First-principles data

Compound  Space group  Method  Formation energy [eV/atom]
BaPaUO6  P-31c  r2SCAN  -3.60
AuPt2Mg3GdLa2  #38  r2SCAN  -0.87
HfCa3Si2O9  #14  r2SCAN  -3.42
RhCuSe4  #12  r2SCAN  -0.26
KMgPu2Cl8  P2/m  r2SCAN+rVV10  -2.33
Sn12EuNa10  #217  r2SCAN  -0.34
SnU3Tl3S8  #166  r2SCAN+rVV10  -1.21
Ti2Co2Ir2ZnAl  P-4m2  r2SCAN  -0.73
C7H8KNO3  #14  r2SCAN+rVV10  -0.54
Cu2AgTl2F7  #139  r2SCAN+U  -1.77
InPd2RhBa8  #10  r2SCAN  -0.34
AuPdBi2O6  #14  r2SCAN  -0.75